Simulation summary

tetragonal LaSb2B2N (I4/mmm, #139) | r²SCAN | ΔH_f: -0.1 eV/atom
hexagonal Mg6Se5S (P-62m, #189) | PBEsol | ΔH_f: -1.3 eV/atom
rhombohedral perovskite lanthanum gallate | RPA@r²SCAN | ΔH_f: -3.0 eV/atom
tetragonal Pd2Ni2GeSi (P4mm, #99) | HSE06 | ΔH_f: -0.7 eV/atom
tetragonal Ti2CuIn (P4/mmm, #123) | r²SCAN | ΔH_f: -0.2 eV/atom
tetragonal V3Re5 (P4/mmm, #123) | PET-OMat-S (machine-learned potential) | ΔH_f: -0.2 eV/atom
monoclinic ordered CrTe1.5Se0.5 (P21, #4) | r²SCAN | ΔH_f: -0.4 eV/atom
monoclinic Sc3AlGeO8 (Cm, #8) | MACE-MPA-0+D3(BJ) (machine-learned potential) | ΔH_f: -3.1 eV/atom